{"formula": "SrZrO3", "sg": "Pnma", "xc": "r2SCAN", "high-frequency dielectric constant ε_∞ (r2SCAN)": 4.25}
{"formula": "monoclinic Ag2HgSiSeS3", "sg": "Cm, monoclinic", "xc": "r2SCAN", "high-frequency dielectric constant ε_∞ (r2SCAN)": 7.18}
{"formula": "rhombohedral ScInSe2", "sg": "R-3m, rhombohedral", "xc": "r2SCAN", "high-frequency dielectric constant ε_∞ (r2SCAN)": 10.48}
{"formula": "hexagonal BaYZn3GaO7", "sg": "P6_3mc, hexagonal", "xc": "r2SCAN", "high-frequency dielectric constant ε_∞ (r2SCAN)": 3.77}
{"formula": "sulvanite-type copper vanadium selenide", "xc": "r2SCAN", "high-frequency dielectric constant ε_∞ (r2SCAN)": 8.00}
{"formula": "tetragonal Mg2PbSiP4", "sg": "I-4, tetragonal", "xc": "r2SCAN", "high-frequency dielectric constant ε_∞ (r2SCAN)": 9.44}
{"formula": "hexagonal C3S (Ca3SiO5)", "sg": "P6_3mc, hexagonal", "xc": "r2SCAN", "high-frequency dielectric constant ε_∞ (r2SCAN)": 3.01}
{"formula": "tetragonal ordered Mg0.25Zn0.75Se", "sg": "I-42m, tetragonal", "xc": "r2SCAN", "high-frequency dielectric constant ε_∞ (r2SCAN)": 5.75}
{"formula": "tetragonal ordered Ga0.5Al0.5Sb", "sg": "P-4m2, tetragonal", "xc": "r2SCAN", "high-frequency dielectric constant ε_∞ (r2SCAN)": 12.38}
{"formula": "orthorhombic MgHg2Se3", "sg": "Imm2, orthorhombic", "xc": "r2SCAN", "high-frequency dielectric constant ε_∞ (r2SCAN)": 8.19}
{"formula": "trigonal Y2ScN3", "sg": "P-3m1, trigonal", "xc": "r2SCAN", "high-frequency dielectric constant ε_∞ (r2SCAN)": 9.93}
{"formula": "monoclinic Ga2Se5", "sg": "C2/m, monoclinic", "xc": "r2SCAN", "high-frequency dielectric constant ε_∞ (r2SCAN)": 9.46}